SevenNet-l3i5 (machine-learned potential) run on Fe2CoNi (Pmma) finished: volume = 11.4 Å³ per atom